PBE gives In3Mg [No. 221] (remark: doubtful) a density of states within about 0.4 eV of the Fermi level of 0.418 states/eV per atom. LAK gives the V_Lu⁰ defect in PbPd2Lu2 [No. 127] (periodic cell with 30 atoms) a density of states within about 0.4 eV of the Fermi level of 0.452 states/eV per atom. LDA gives the V_Cu⁰ defect in pyrite CuS2 (periodic cell with 24 atoms) a density of states within about 0.4 eV of the Fermi level of 0.490 states/eV per atom. PBE predicts that the V_Ca⁰ defect in Au5Ca [No. 216] (periodic cell with 24 atoms) has a density of states within about 0.4 eV of the Fermi level of 0.223 states/eV per atom. PBE predicts that the V_Si⁰ defect (site 1 of 3) in Ge4Si3C [No. 156] (periodic cell with 32 atoms) has a density of states within about 0.4 eV of the Fermi level of 0.151 states/eV per atom. optB88-vdW predicts that the Ta_i⁰ defect in WTaS4 [No. 8] (periodic cell with 36 atoms) has a density of states within about 0.4 eV of the Fermi level of 0.132 states/eV per atom. LDA predicts that the Cu_Au defect in purple plague (Al2Au) [No. 225] (1 out of 16) (remark: doubtful) has a density of states within about 0.4 eV of the Fermi level of 0.336 states/eV per atom. PBEsol predicts that the V_Zr⁰ defect in Ti2ZrHfN4 [No. 47] (periodic cell with 32 atoms) has a density of states within about 0.4 eV of the Fermi level of 0.366 states/eV per atom. r2SCAN predicts that Si2CGe [No. 156] has a density of states within about 0.4 eV of the Fermi level of 0.212 states/eV per atom. LDA predicts that Nb8C3N3 [No. 21] has a density of states within about 0.4 eV of the Fermi level of 0.447 states/eV per atom and an energy of mixing from Nb4N3 and Nb4C3 in the I4/mmm structure of 8.148 meV/atom. r2SCAN predicts that B5AlSb6 [No. 156] has a density of states within about 0.4 eV of the Fermi level of 0.089 states/eV per atom. PBEsol predicts that AgOs2LiO6 [No. 155] has a density of states within about 0.4 eV of the Fermi level of 0.570 states/eV per atom. r2SCAN predicts that Ti substituting for Hf in HfSn2 [P6222] (16.7% Ti) has a density of states within about 0.4 eV of the Fermi level of 0.409 states/eV per atom. PBEsol predicts that Al2NiRu [No. 99] has a density of states within about 0.4 eV of the Fermi level of 0.466 states/eV per atom. LAK predicts that NbTaP2 [No. 187] has a density of states within about 0.4 eV of the Fermi level of 0.170 states/eV per atom. r2SCAN predicts that Ta substituting for Ti (site 3 of 3) in HfTi3Si3Ge [Pm] (1 in 12) has a density of states within about 0.4 eV of the Fermi level of 0.353 states/eV per atom. PBE gives Hf3TiN4 [Cm] a density of states within about 0.4 eV of the Fermi level of 0.292 states/eV per atom. PBEsol gives the As_Sn defect in Si4Ge3Sn [No. 156] (1 out of 4) a density of states within about 0.4 eV of the Fermi level of 0.154 states/eV per atom. PBEsol predicts that Pt3PdAs8 [No. 148] has a density of states within about 0.4 eV of the Fermi level of 0.107 states/eV per atom and an energy of mixing from PtAs2 and PdAs2 in the Pa-3 structure of 0.672 meV/atom. PBEsol gives Ta2WTiGe4Si4 [No. 21] a density of states within about 0.4 eV of the Fermi level of 0.385 states/eV per atom and an energy of mixing from TiTaGe2Si2 and WTaGe2Si2 in the F222 structure of -0.421 meV/atom. PBE+D3(BJ)-ATM+SOC predicts that the Mg_Y⁰ defect (next to 12 Y) in YMg [No. 187] (periodic cell with 24 atoms) has a density of states within about 0.4 eV of the Fermi level of 1.120 states/eV per atom. PBEsol gives the C_i⁰ defect in hexagonal close-packed Pd (periodic cell with 36 atoms) (remark: doubtful) a density of states within about 0.4 eV of the Fermi level of 1.483 states/eV per atom. r2SCAN predicts that NbTiN2 [No. 25] has a density of states within about 0.4 eV of the Fermi level of 0.543 states/eV per atom. PBEsol gives the Ta_Nb defect (4-fold site) in Ga2Nb3 [No. 127] (1 out of 18) a density of states within about 0.4 eV of the Fermi level of 0.415 states/eV per atom. r2SCAN predicts that the B_i⁰ defect in MoWB [No. 156] (periodic cell with 27 atoms) has a density of states within about 0.4 eV of the Fermi level of 0.394 states/eV per atom. r2SCAN+SOC gives the W_Ta defect in Ta4BC [No. 124] (1 out of 16) (remark: doubtful: the cells may differ in a second way, such as a distortion that only some of them made, so their differences needn't come from the stated change) a density of states within about 0.4 eV of the Fermi level of 0.406 states/eV per atom. PBE gives the Si_Al defect in AlCu2Ag2 [No. 160] (dopant: Si, 25%) a density of states within about 0.4 eV of the Fermi level of 0.280 states/eV per atom. PBE predicts that WZrHf2O8 [No. 115] has a density of states within about 0.4 eV of the Fermi level of 0.320 states/eV per atom and an energy of mixing from Hf3WO8 and Zr3WO8 in the P-4m2 structure of 2.155 meV/atom. r2SCAN predicts that VSiC2 [R3m] has a density of states within about 0.4 eV of the Fermi level of 0.442 states/eV per atom. r2SCAN gives ZrCo2Si2 [No. 69] (at a (110) biaxial strain of -1%, indices referred to the ordered structure's axes) a density of states within about 0.4 eV of the Fermi level of 0.497 states/eV per atom. PBE predicts that the S_N defect in CrN [No. 139] (1 out of 16) has a density of states within about 0.4 eV of the Fermi level of 0.479 states/eV per atom, a spin polarisation near the Fermi level of -4.13 %, a net spin moment of the cell of 3.058 μB and a largest spin moment on one atom of 2.119 μB. PBE predicts that the In_Tl defect in TlPt5Si [No. 123] (+2.25% biaxial strain in the (001) plane (indexed on the ordered cell), 1 in 4) (remark: doubtful) has a density of states within about 0.4 eV of the Fermi level of 0.454 states/eV per atom.